Computed values

tetragonal Sn2CsBr5 (No. 140), -3% axial strain in the [110] direction by DFT (PBEsol) (remark: doubtful) → mean electron effective mass 0.40 m_e
monoclinic SnHgCu2S2Te2 (No. 5) by r2SCAN meta-GGA → formation energy -0.27 eV/atom
BaCrF6 (Fm-3m), spins 120° spiral by HSE06 hybrid DFT (remark: doubtful: the cells may be in different spin or electronic states, so their differences needn't come from the stated change) → largest spin moment on one atom 1.635 μB
rhombohedral Sc4Ba3O9 (No. 148) by DFT (PBEsol) (remark: doubtful) → hole mass (harmonic mean over directions) 1.460 m_e
La2TaNbO8 (C2), -1.6% biaxial strain in the (100) plane by evGW0@r2SCAN → calculated band gap 5.85 eV
orthorhombic CdAu2SiS2Se2 (No. 42) by r2SCAN meta-GGA → volume 23.5 Å³/atom
monoclinic HfGe3O8 (No. 3) by optB86b-vdW → calculated band gap 2.88 eV
orthorhombic AlGa5N6 (No. 25) by PET-OMat-S (machine-learned potential) → formation energy -0.67 eV/atom
rhombohedral Si7C5Ge2 (No. 160) by BEEF-vdW → calculated band gap 0.00 eV
tetragonal NiPb2O3F (No. 129) by HSE06 hybrid DFT → volume 14.0 Å³/atom
Cu5Sn (Cmmm), at 12 GPa by DFT (PBEsol) → volume 12.1 Å³/atom
monoclinic In5CsS8 (No. 12) by MACE-MPA-0 (machine-learned potential) → volume 25.0 Å³/atom
tetragonal Pt7W (No. 139) by EAM (force field) → volume 15.4 Å³/atom
orthorhombic SnGe11 (No. 21), ε_biax = -0.5% in the (010) plane by HSE06 hybrid DFT → calculated smallest direct gap 0.466 eV
orthorhombic NbKO3 (No. 38), at a pressure of 7.5 GPa by AM05 → calculated smallest direct gap 2.567 eV
W2ZrS2Se4 (P3m1) by GFN1-xTB (tight binding) (remark: doubtful: it relaxed to a cell whose proportions differ from the given one's by over 8%) → volume 20.2 Å³/atom